First-principles data

## amorphous In-Zn oxide (In:Zn = 1:5), In atom (bonded to 6 O; 3.80 Å from the defect) at an O vacancy (charge +2; the missing O was bonded to 3 In; nearest metals In at 2.1 Å, In at 2.3 Å, In at 2.9 Å, Zn at 2.9 Å and Zn at 3.1 Å)
HSE06 on r²SCAN geometries results
remark: such values missed their lab check, which had only other elements; a learned potential made the glass; includes a lasting rearrangement of the glass
¹¹⁵In quadrupolar coupling constant C_Q: -145 MHz

## alpha-Al2O3 (R-3c, #167), Cl on the O site adjacent to an Al vacancy (Cl_O–V_Al), charge -1, spin 1/2, about C1 symmetry, nucleus: Al with 6 O at 1.82 to 2.00 Å, 1.88 Å from the atom with the most spin
r²SCAN on HSE06 geometries results
remark: the isotropic part lacks core polarization
isotropic hyperfine parameter a for ²⁷Al: -18.2 MHz
b(²⁷Al) = (A_∥ − A_iso)/2: 1.09 MHz

## amorphous multicomponent oxide with In, Ga and Zn cations in a mole ratio of 5:1:3, 12 O atoms (those within 4 Å of the defect) at an O vacancy (charge +2; the missing O was bonded to 3 In and 1 Zn; nearest metals Zn at 2.1 Å, In at 2.5 Å, In at 2.8 Å, In at 2.9 Å and Zn at 3.2 Å)
r2SCAN results
remark: not checked against measurements; a learned potential made the glass; includes a lasting rearrangement of the glass; without the cell's charged background, about 0.2 eV higher per unit of positive charge
average initial-state O 1s BE shift vs. the same atoms in the defect-free cell: -0.09 eV

## rutile TiO2 with 1 Sc for Ti and 1 F for O in 8 formula units, lowest arrangement found, stress-free, space group Imm2, the ideal rutile cell's axes a ≤ b
PBEsol results
remark: not checked against measurements; undoped rutile TiO2 comes out much too soft; includes local shifts around the defects
mean polar off-centring of titanium along the a axis: 0.031 angstrom
b component of the average Ti polar displacement: 0.031 angstrom
mean Ti polar displacement ⟨u_c⟩: 0.000 angstrom
formal-charge ionic polarization: 6.3 μC cm⁻²

## pair of neutral Na and Tc atoms in vacuum, lowest state found, impact parameter b = 0, vs. E_cm
scalar-relativistic ωB97M-V results
remark: not checked against measurements
internuclear separation at closest approach for E = 1000 eV: 0.4907 angstrom
internuclear separation at closest approach for E = 3000 eV: 0.3219 angstrom

## bare (100) face of TiN, reaction RuO4 → RuO3* + O* at a full inhibitor layer of HCOOH (bound by HCOOH → CHO2* + ½ H2; 5.6 per nm²), 10 Pa gas pressure, 1.78 nm² cell
transition-state theory on r²SCAN+rVV10 results
remark: not checked against measurements; a product has no bond to the surface, and might desorb; its electronic state is in doubt; the adsorbed precursor is ionized, so this holds only at about one per cell; the product can fall back, so it assumes a further step that takes 1 s; with estimated vibrations
log10 of net reaction events per site per second at 150 °C, disregarding competing reactions: -10.2
log10 of net reaction events per site per second at 250 °C, disregarding competing reactions: -10.7
log10 of net reaction events per site per second at 350 °C, disregarding competing reactions: -11.0

## Mo (Im-3m, #229), vacancy-assisted diffusion of substitutional Ti on Mo sites, path: the lowest for long-range travel
r2SCAN results
remark: a rival form or path lies close; the same calculation in PBEsol missed its lab check
activation volume for migration (positive when the barrier increases with pressure): 0.5 Å³
lowest slope of migration energy vs. tensile biaxial strain in the (110) plane among hop orientations: -59 meV/%
maximum ∂E_m/∂ε_biax over orientations, (110) plane, tensile strain positive: 36 meV/%
min. dE_m/dε over orientations (uniaxial stress ∥ [100], tensile ε > 0): -7 meV/%
(∂E_m/∂ε)_max over orientations, uniaxial stress along [100], tension positive: 0 meV/%

## the aqueous equilibrium [Fe(OH)3(H2O)]⁻ ⇌ [Fe(OH)4]²⁻ + H⁺
ωB97M-V/C-PCM//B3LYP-D4 with no outer waters and a literature proton hydration energy results
remark: the same calculation in ωB97M-V/SMD missed its lab check
acid ionization constant (pK_a) at 25 °C: 20.3

## gas-phase dissociative ionization e⁻ + SiEtCl3 → SiCl3 + C2H5⁺ + 2 e⁻
PBE0-D3(BJ)//ωB97X-D3(BJ) results
remark: not checked against measurements
thermochemical reaction threshold ΔE(0 K): 11.86 eV

## polar orthorhombic (Pca21) ZrO2 with La on 6.25% of the cation sites and H on 3.12% of the anion sites, cell and ions relaxed to zero stress, single Zr30La2O62H2 SQS cell, single-domain state, 1 along the long axis, 3 along P measured from the fluorite phase
r2SCAN results
remark: not checked against measurements
d33 piezoelectric coefficient: -2.1 pm/V
d31 piezoelectric coefficient: -4.3 pm/V
d32 piezoelectric coefficient: -2.7 pm/V
d15 piezoelectric coefficient: -4.3 pm/V
d24 piezoelectric coefficient: 7.6 pm/V
thin-film piezoelectric coefficient d33,f along c, substrate-clamped: -4.24 pm/V

## tetragonal SrTiO3 (I4/mcm, #140), Ti vacancy adjacent to a H interstitial defect (V_Ti–H_i), charge -3, atom: O with 1 H at 0.98 Å, 1 Ti at 2.02 Å and 4 Sr at 2.56 to 2.85 Å, 1.0 Å from the defect
HSE06 ΔSCF on r²SCAN geometries results
remark: such values missed their lab check
O 1s core-level shift relative to the same site in the perfect crystal: 1.21 eV
O 1s XPS chemical shift vs. the mean of all oxygen sites in the defect-free crystal: 1.20 eV

## Zn-doped GaN (P63mc, 2.78% of Ga sites substituted, 1.2×10²¹ cm⁻³), periodic charge-neutral doping, pristine r2SCAN lattice constants, SOC not included
TASK on r²SCAN geometries results
remark: the same calculation in HSE06 missed its lab check
calculated doping-induced change in the separation of the host-like conduction and valence band edges: -0.090 eV

## bare MnO(100), reaction Mn* + Hacac(g) → Mn(acac)* + H* (on O) at a top Mn atom (originally bonded to 5 O), 1.35 nm² cell
HSE06-D3(BJ)//r²SCAN+rVV10 results
remark: not checked against measurements
reaction energy ΔE for taking up the ligand: -1.48 eV

## the gas-phase addition MoO2Cl2 + BH3 → MoH(O)(BH2O)Cl2
transition-state theory with Eckart tunneling on PW6B95-D3(BJ)//ωB97X-D3(BJ) results
remark: not checked against measurements; in ωB97M-V at 300 °C it's limited by collisions, so only an upper bound; overstated, as the saddle lies below the reactants; may be far slower at low pressure
log₁₀[k_∞(100 °C)/(cm³ molec⁻¹ s⁻¹)]: -9.2
log₁₀[k_∞(200 °C)/(cm³ molec⁻¹ s⁻¹)]: -9.2
log₁₀[k_∞(300 °C)/(cm³ molec⁻¹ s⁻¹)]: -9.2
log₁₀[k_∞(400 °C)/(cm³ molec⁻¹ s⁻¹)]: -9.3

## C-type Sc2O3, H interstitial defect adjacent to a H interstitial defect (H_i–H_i), most stable geometry for each charge state
HSE06 results
remark: the pair may not be bound; not checked against measurements
CTL (+2/0) referenced to the valence band edge, cell volume changed hydrostatically by -1.5%: 3.441 eV
CTL (+2/0) referenced to the valence band edge, cell volume changed hydrostatically by +1.5%: 3.467 eV
ε(+2/0) − E_VBM at -2% (001) biaxial strain, lowest-energy orientation: 3.385 eV
ε(+2/0) − E_VBM at +2% (001) biaxial strain, lowest-energy orientation: 3.414 eV
(+2/0) charge transition level above the VBM at -1% strain under uniaxial stress along [110], most favorable defect orientation: 3.429 eV
(+2/0) charge transition level above the VBM at +1% strain under uniaxial stress along [110], most favorable defect orientation: 3.449 eV

## hydroxylated α-cristobalite SiO2(101) (single silanols, 4.9 OH/nm²), loss peak (mostly the O-H stretch of weakly hydrogen-bonded OH bonded to Si) in the infrared difference spectrum (after less before, reacting groups only, field normal to the surface, 20 cm-1 line width) of the step O-H* + SiPh(OMe)3 → O-SiPh(OMe)2* + MeOH, cell area 1.6 nm²
r²SCAN+rVV10 results
remark: such values missed their lab check in r2SCAN+rVV10; the product may have lower forms
vibrational frequency in the harmonic approximation: 3697 cm⁻¹

## TiSi2 (Fddd, #70), free-standing (001) slab, 1.7 nm thick,, short axis a, long axis c, 8 layers of atoms, ordered O adsorption on the top surface only, areal density 5.1 at./nm², temperature 300 K, transport direction [1-10]
PBEsol on rescaled r²SCAN geometries results
remark: not checked against measurements
Sharvin conductance per width G_Sh/W at a Fermi-level offset of -0.2 eV: 11.0 G₀/nm
Sharvin conductance per width G_Sh/W at a Fermi-level offset of -0.1 eV: 10.2 G₀/nm
Sharvin conductance per width G_Sh/W at a Fermi-level offset of +0.1 eV: 9.42 G₀/nm
Sharvin conductance per width G_Sh/W at a Fermi-level offset of +0.2 eV: 9.39 G₀/nm

## gaseous Ru(Me-amd)(CO)2⁺, singlet, cation of: dicarbonyl(N,N'-dimethylacetamidinato)ruthenium
ωB97M-V//ωB97X-D3(BJ) results
remark: a ground state's spin is unsure
ΔE(singlet → triplet) excluding zero-point energy: 0.04 eV

## zinc-blende InP (F-43m), C on P's site next to S on P's site, charge 0, Cs symmetry
PBEsol at r²SCAN's lattice results
mean C–In distance over 4 neighbors of the defect C atom in a 64-site cell with one k-point: 2.224 angstrom

## amorphous InGaZnO4 of low density (5.53 g/cm³), Ga atom (bonded to 5 O; 2.59 Å from the defect) at interstitial H (charge -1; as a hydroxyl; nearest metals Zn at 2.5 Å, Ga at 2.6 Å, In at 2.7 Å, Zn at 2.8 Å and Ga at 3.0 Å)
LAK on r²SCAN geometries results
remark: such values missed their lab check; a learned potential made the glass; the structure isn't a minimum in HSE06; metals trap two of the electrons, and in HSE06 such forms are almost never as stable as charge +1; includes a lasting rearrangement of the glass
⁷¹Ga QCC (C_Q): -18.6 MHz

## zinc-blende Si0.5Ge0.5, N on the Si site (N_Si), an ordered alloy, charge 0, spin 1/2, about Td symmetry, nucleus: Ge with 4 Si at 2.40 to 2.41 Å, 8.05 Å from the atom with the most spin, mean of 12 alike
r²SCAN on HSE06 geometries results
Voronoi spin population of the atom: 0.004 electrons

## imidazole adsorbed on amorphous Si2N2O with 1.7 NH2, 3.4 OH and 3.4 NH per nm², molecularly adsorbed at 0.85 per nm²
HSE06-D3//r²SCAN+rVV10 results
remark: not checked against measurements; one small patch, and a learned potential made the glass; the surface is metastable, as it has a lower form
adsorption energy E_ads (negative = exothermic): -0.87 eV

## the gas-phase reaction SbH2F → SbH + HF
PBE0-D3(BJ) results
transition-state imaginary wavenumber (magnitude): 1346 cm⁻¹
Sb-H distance of the breaking bond at the TS: 1.853 angstrom
Sb-F distance of the breaking bond at the TS: 2.205 angstrom
F···H separation in the TS structure for the nascent bond: 1.212 angstrom

## NiAl (Pm-3m, #221), B on the Al site (B_Al)
LAK + defect scattering theory results
remark: not checked against measurements
residual resistivity per atomic percent in the dilute limit: 3.86 μΩ cm per at.%

## a free-standing (11-20) film of 5 cation layers cut from wurtzite (P63mc) ZnO, bare
r²SCAN+rVV10 results
remark: not checked against measurements
effective coordination number in cation layer 1 from the surface, averaged over both faces: 3.0
effective coordination number in cation layer 2 from the surface, averaged over both faces: 4.0
effective coordination number in cation layer 3 from the surface, averaged over both faces: 4.0

## t-HfO2 (P42/nmc), epitaxially strained to the (001) plane of the polar phase at -2% biaxial strain, in its own lowest-energy orientation
r²SCAN+rVV10 results
effective CN of Hf: 6.5
average length of bonds to Hf: 2.131 angstrom
effective CN of O: 3.3
average length of bonds to O: 2.131 angstrom

## •Si≡SiO2 dangling-bond center close to the interface between SiO2 and (110)-oriented Si0.75Ge0.25 biaxially strained to Si, 1.4 Å into the amorphous SiO2 from interface 1, total charge 0, reaction: Si• + HF → Si-F + H
HISS + transition-state theory with a kT/h prefactor results
remark: one path at one site in one model; not checked against measurements
log10(k_forward [s⁻¹]), ZPE included, at 125 °C: 2.2
log10(k_forward [s⁻¹]), ZPE included, at 400 °C: 6.8
log10 of the backward rate constant in s⁻¹, including ZPE correction, at 125 °C: -13.7
log10 of the backward rate constant in s⁻¹, including ZPE correction, at 400 °C: -2.6

## perovskite-type SrTiO3, (110)-oriented film clamped to a SrMoO3 substrate lattice, P1 phase, pseudocubic axes with a ≤ b, monodomain at 0 K and fixed strain
r²SCAN+rVV10 with PBEsol's Born charges and ε∞ results
remark: this method missed its lab check; seems to include a switch that may be irreversible; the cell is polar, so this may be a frozen ferroelectric's response; its symmetry isn't settled; r2SCAN+rVV10 missed a lab check of how strain shifts anatase's soft mode; omits the quantum motion that keeps real SrTiO3 non-polar
electric-field-induced polarisation at 1 MV/cm along the softer of the two film-normal directions: 23.25 μC cm⁻²
out-of-plane energy storage density at 1 MV/cm (softer polarity): 6.87 J/cm³

## gaseous SF2Br, name: bromodifluorosulfur
binary-encounter-Bethe (BEB) theory on Hartree-Fock orbitals with an ωB97M-V threshold results
remark: not checked against measurements
k_ion (Maxwellian electrons, k_BT = 2 eV): 9.9e-17 m³/s
k_ion (Maxwellian electrons, k_BT = 3 eV): 9.9e-16 m³/s
k_ion (Maxwellian electrons, k_BT = 5 eV): 7.6e-15 m³/s
k_ion (Maxwellian electrons, k_BT = 10 eV): 4.6e-14 m³/s

## a-Si3N4 with 4.3 NH2/nm² and 4.3 NH/nm², reaction N-H* + Ru(EtCp)2 → N-Ru(EtCp)* + EtCpH (Ru(EtCp)2 = bis(ethylcyclopentadienyl)ruthenium) at a full inhibitor layer of butanal (bound by butanal → C4H8O*; 0.9 per nm²), 1.16 nm² supercell
r²SCAN+rVV10 results
remark: one patch of a glass that a learned potential made; the slab has a lower form
atoms-in-molecules (AIM) charge of the reacting N atom at the transition state: -1.58 e
atoms-in-molecules (AIM) charge of the reacting H atom at the transition state: 0.28 e
atoms-in-molecules (AIM) charge of the reacting Ru atom at the transition state: 0.78 e
atoms-in-molecules (AIM) charge of the reacting C atom at the transition state: -0.14 e

## electron-induced loss of a singly charged fluorine cation from gas-phase HfF2Cl2 leaving neutral HfFCl2 and 2 free electrons
PBE0-D3(BJ)//ωB97X-D3(BJ) results
remark: not checked against measurements
thermochemical reaction threshold ΔE(0 K): 24.16 eV

## aqueous reaction between the OH⁻ anion and SiCl2(OH)-Cl that breaks the Si–Cl bond, associative pathway, 3 additional explicit waters, etchant concentration 1 mol/L
ωB97M-V/SMD//B3LYP-D4 results
remark: this method missed its lab check; the change with temperature is unreliable
Δ‡G at 80 °C (greatest increase from the reactants or any preceding local minimum): 70.2 kJ/mol
log10 of the Eyring rate constant per bond (s⁻¹) at 80 °C and 1 M etchant: 2.5